Relaxed structures from a DFT study of the reaction Si3H8* → SiH3SiH2SiH2* + H* on Si-terminated tetragonal WSi2(112) precovered with 9.6 Si per nm²

They can include metastable forms and reference structures, such as a clean host or a free molecule. Learned potentials proposed many of the starting structures, and made any amorphous part.

A slab (Si72W24), relaxed in rev-vdW-DF2 with the first 48 atoms held:
96
Lattice="12.8777 0 0 -3.2607 9.6582 0 0 0 27.5" pbc="T T F"
Si 3.079 3.092 6
Si 9.518 3.092 6
Si -0.154 6.311 6
Si 6.285 6.311 6
Si 3.051 9.531 6
Si 9.49 9.531 6
Si 5.51 2.3 6.67
Si 11.949 2.3 6.67
Si 2.276 5.519 6.67
Si 8.715 5.519 6.67
Si -0.957 8.739 6.67
Si 5.482 8.739 6.67
W 1.479 1.485 7.322
W 7.918 1.485 7.322
W 4.685 4.705 7.322
W 11.124 4.705 7.322
W 1.451 7.924 7.322
W 7.89 7.924 7.322
Si 3.887 0.671 7.973
Si 10.326 0.671 7.973
Si 0.654 3.89 7.973
Si 7.093 3.89 7.973
Si 3.86 7.109 7.973
Si 10.299 7.109 7.973
Si 3.085 3.098 8.643
Si 9.524 3.098 8.643
Si -0.148 6.317 8.643
Si 6.29 6.317 8.643
Si 3.057 9.537 8.643
Si 9.496 9.537 8.643
W 5.493 2.283 9.294
W 11.932 2.283 9.294
W 2.26 5.503 9.294
W 8.699 5.503 9.294
W -0.973 8.722 9.294
W 5.465 8.722 9.294
Si 1.462 1.468 9.946
Si 7.901 1.468 9.946
Si 4.668 4.688 9.946
Si 11.107 4.688 9.946
Si 1.435 7.907 9.946
Si 7.874 7.907 9.946
Si 3.893 0.676 10.616
Si 10.332 0.676 10.616
Si 0.66 3.896 10.616
Si 7.099 3.896 10.616
Si 3.866 7.115 10.616
Si 10.304 7.115 10.616
W 3.089 3.1 11.304
W 9.507 3.083 11.317
W -0.162 6.31 11.285
W 6.291 6.309 11.305
W 3.06 9.538 11.286
W 9.482 9.531 11.291
Si 5.479 2.311 11.944
Si 11.95 2.279 11.945
Si 2.268 5.509 11.904
Si 8.702 5.509 11.92
Si -0.975 8.732 11.91
Si 5.48 8.718 11.923
Si 7.907 1.476 12.607
Si 1.434 7.896 12.648
Si 7.9 7.918 12.637
Si 1.479 1.472 12.658
Si 4.648 4.706 12.658
Si 11.102 4.696 12.698
W 3.917 0.666 13.167
W 0.696 3.925 13.171
W 3.849 7.144 13.199
W 10.334 7.113 13.224
W 10.325 0.687 13.3
W 7.08 3.931 13.274
Si 2.963 3.073 13.908
Si 9.366 3.051 13.922
Si -0.156 6.266 13.882
Si 6.292 6.327 13.891
Si 2.956 9.438 13.88
Si 9.527 9.517 13.858
Si 5.788 2.041 14.537
Si 11.611 2.865 14.532
Si 5.288 8.98 14.488
Si 8.785 5.563 14.642
Si 2.257 5.654 14.609
Si -0.576 8.566 14.559
Si 3.659 1.435 15.68
Si 0.695 3.259 15.729
Si 6.152 4.561 15.681
Si 9.955 7.769 15.671
Si 7.947 9.619 15.733
Si 4.714 6.9 15.759
Si 0.6 0.86 16
Si 3.846 3.833 16.074
Si 7.182 7.332 16.106
Si 1.991 5.068 16.943
Si -0.904 9.179 16.893
Si 8.152 5.364 16.977
